With r2SCAN+rVV10//rev-vdW-DF2, we obtain for Si2H6* → SiH3SiH2* + H* over Ni-terminated δ-Ni2Si(100) (axes b < a < c) in the presence of 13.4 Si per nm² (A = 1.05 nm²) (remark: the same calculation in rev-vdW-DF2 missed its lab check on clean surfaces' barriers; the surface itself rearranges) an intrinsic activation energy of the surface step, from the adsorbed reactant of 0.31 eV, a reverse activation barrier from the separately adsorbed products of 2.25 eV and a TS energy vs. gas-phase reactant of -0.13 eV.

With PBE0-D3(BJ)//ωB97X-D3(BJ), we obtain for the gas-phase dissociation VH(OEt)3 → VH(OEt)2 + OEt (remark: not checked against measurements; a structure keeps a stray imaginary mode) a bond dissociation energy (BDE) at 0 K of 3.17 eV.